DFT results

## LiMg2Sc2AsS4 (space group C2/m)
TASK results
calculated TASK band gap indirectness (E_dir − Eg): 0.19 eV

## Cs6InSb3 (space group P2_1/m), temperature: 300
r²SCAN+rVV10 results
lattice thermal conductivity along the c axis at 300 K (BTE, r2SCAN): 0.30 W/m·K

## Fe3RuS8 (space group P2/m)
r²SCAN results
electronic dielectric permittivity εel (r2SCAN meta-GGA): 15.23

## AuRhS2 (space group Pmmm)
r²SCAN results
remark: the magnetic order is undecided
net magnetic moment μ: 0.00 Bohr magnetons per atom

## MnCo2Al3 (space group P4/mmm), double counting: fixed, bands: r2scan, kelvin: 600
r²SCAN+DMFT at 600 K with a fixed double counting results
relative resistivity variation (assumed scattering rate 1/τ → 0.1/τ): 18 %
DMFT power factor in the paramagnetic state at 600 K: 2.2 μW/(cm K²)
κe(600 K) from paramagnetic DMFT: 10.3 W/m·K

## B2 NiAl (space group Pm-3m)
phonons alone in r²SCAN, at 300 K results
r2SCAN electron mean free path at 300 K: 18.9 nm

## Hf19N18 (space group R-3), wavelength: 633, thickness: 10
r²SCAN results
minimum plasma frequency over polarization directions: 4.23 eV
ratio of the second-largest to the largest principal plasma energy: 1
spectral reflectance at 633 nm: 83 %
plasmonic FOM (−Re ε/Im ε) at 633 nm: 2.04
L*: 92
CIELAB a*: -2

## Pd2PtCdIn2 (space group Pmc2_1)
r²SCAN results
formation enthalpy: -0.52 eV/atom

## Tl3GeTe3 (space group R-3), temperature: 600, bands: hse06, carriers: holes, doping: 19
AMSET without the carriers' screening of phonons (r²SCAN's bands fitted to HSE06's, with spin-orbit coupling) results
AMSET-predicted Seebeck coefficient α at nh = 10¹⁹ cm⁻³ and T = 600 K: 448 μV/K
p-type PF_max (AMSET, 600 K): 10.4 μW/(cm K²)
maximum p-type power factor along the best axis at 600 K from AMSET: 10.6 μW/(cm K²)
p-type power factor anisotropy at 600 K (AMSET, best-axis peak over worst-axis value at the same doping): 1.1
maximum p-type thermoelectric figure of merit at 600 K (assumed κL): 0.48

## TlBiCu4W2O12 (space group P2_12_12_1)
r²SCAN+U results
maximum local moment m_max: 0.67 Bohr magnetons
saturation magnetisation μ_0M_s: 0.00 T
min(E_non-FM) − EFM: -5 meV per magnetic atom

## Ni2TiO4 (space group Fd-3m)
r²SCAN+U results
maximum local moment m_max: 1.69 Bohr magnetons
saturation magnetisation μ_0M_s: 0.64 T
min(E_non-FM) − EFM: 1 meV per magnetic atom

## Al2CS (space group P-3m1)
HSE06+D3 results
volume: 14.8 Å³ per atom

## Ru2B (space group P63/mmc)
r²SCAN results
density ρ: 10.45 g cm⁻³
energy above the lowest-energy combination of other phases: 60 meV atom⁻¹
E_coh: 6.44 eV/atom
density of states at the Fermi level: 0.46 per eV per atom

## Y4BiTe4 (space group P-3m1)
r²SCAN+rVV10 results
spin polarization of the current (negative for minority spin): 0.00 %
square root of the Fermi-surface average of v_F²: 5.68 10⁵ m/s
minimum plasma frequency over all directions: 0.38 eV
ρλ product: 56.9 10⁻¹⁶ Ω m²
ρλ along the best axis: 38.3 10⁻¹⁶ Ω m²
max. eigenvalue of the ωp tensor: 2.71 eV

## LaBiTc2O10 (space group P1), gap: HSE06, wavelength: 589, thickness: 500
r²SCAN with independent particles and HSE06's gap, at long wavelengths results
independent-particle refractive index in the long-wavelength limit: 2.17
independent-particle birefringence Δn in the long-wavelength limit: 0.043

## BiFeWO6 (space group Pna2_1)
r²SCAN+U results
volume: 12.3 Å³ per atom

## Sc2GeSe4 (space group R-3m)
r²SCAN+D4 results
density ρ: 4.76 g cm⁻³
energy above the lowest-energy combination of other phases: 98 meV atom⁻¹

## AlGeSe (space group R-3m)
r²SCAN+D4 results
shear modulus of elasticity: 22 GPa
tensile modulus: 54 GPa

## Cs3TaTe4 (space group Pnma), (101) surface
r²SCAN+rVV10 results
surface energy σ: 0.26 J m⁻²

## Sr2RuC18H18Br6 (space group P-1)
r²SCAN+rVV10 results
volume: 12.1 Å³ per atom

## ScOs3C (space group Pm-3m)
r²SCAN results
density ρ: 15.34 g cm⁻³
energy above the lowest-energy combination of other phases: 239 meV atom⁻¹
E_coh: 7.25 eV/atom
density of states at the Fermi level: 0.43 per eV per atom

## Ag2GeTe3 (space group Cc)
r²SCAN+rVV10 results
formation enthalpy: -0.05 eV/atom

## Si2ON2 (space group Cmc21)
r²SCAN, quasi-harmonic to first order results
mean linear thermal expansion coefficient at 300 K from r2SCAN: 1.1 10⁻⁶/K
average linear thermal expansion coefficient from 300 to 1000 K calculated with r2SCAN: 2.6 10⁻⁶/K
average Grüneisen parameter at 300 K (r2SCAN): 0.24
r2SCAN thermal pressure coefficient at 300 K: 0.45 MPa/K
expt.: linear thermal expansion coefficient 4.3 10⁻⁶/K (ceramic, 298 to 1273 K)

## NbNOF6 (space group I2_13)
the Bethe-Salpeter equation for an X-ray absorption spectrum (on r²SCAN's bands) results
BSE absorption cross-section at the first O K-edge peak: 10.29 Mb

## Mg16Cr3S19 (space group I4/mmm)
r²SCAN results
remark: the magnetic order is undecided
net magnetic moment μ: 0.11 Bohr magnetons per atom

## beryllium orthosilicate (space group Pmn2_1), temperature: 300
r²SCAN results
largest eigenvalue of κ_lat (r2SCAN, phonon BTE, T = 300 K): 86.14 W/m·K
average lattice thermal conductivity κL at 300 K without isotope scattering (Boltzmann transport equation, r2SCAN): 71.16 W/m·K
4-phonon to total scattering rate ratio for heat-carrying modes (phonon BTE, r2SCAN, 300 K): 1.9 %
Λ50 at 300 K (phonon BTE, r2SCAN): 139.7 nm
a-axis lattice thermal conductivity at 300 K (r2SCAN, phonon BTE): 56.69 W/m·K
r2SCAN lattice thermal conductivity κL in the b direction at 300 K from the phonon Boltzmann equation: 68.53 W/m·K

## 1T-germanium ditelluride (11-21) surface (space group P-3m1)
r²SCAN+D4 results
remark: perhaps lowered by a distortion
surface energy σ: 0.12 J m⁻²

## Mg2ScS3 (space group P6_3/mmc)
r²SCAN+rVV10 results
formation enthalpy: -1.81 eV/atom

## ordered CdTe0.5S0.5 (space group I-42d), temperature: 300
HSE06 results
κph at 300 K along the most thermally conductive direction, from the BTE at the HSE06 level: 5.37 W/m·K
mean lattice contribution to the thermal conductivity at 300 K with all elements monoisotopic (Boltzmann equation, HSE06): 5.45 W/m·K
τ_4ph⁻¹/τ_tot⁻¹ for heat-carrying phonons at T = 300 K (HSE06, Boltzmann equation): 19.9 %
HSE06 BTE mean free path Λ50 at 50% thermal conductivity accumulation at 300 K: 177.8 nm
300 K lattice thermal conductivity (LTC) along a from the Peierls–Boltzmann equation using HSE06: 5.37 W/m·K
HSE06 phonon thermal conductivity in the b direction at 300 K from Boltzmann transport theory: 5.37 W/m·K

## K3BaHf2W2O12 (space group P-4m2)
r²SCAN+rVV10 results
density ρ: 7.45 g cm⁻³
energy above the lowest-energy combination of other phases: 2 meV atom⁻¹
E_coh: 6.41 eV/atom
density of states at the Fermi level: 0.18 per eV per atom

## LuCuO2 (space group Pnma)
an optimally tuned hybrid (PBE-based) results
optimally tuned αSR: 27.8 %
mean-square spread of the Wannier orbital chosen for optimal tuning: 0.86 Å²

## Ba2Pd (01-13) surface (space group P-3m1)
r²SCAN results
WF: 2.21 eV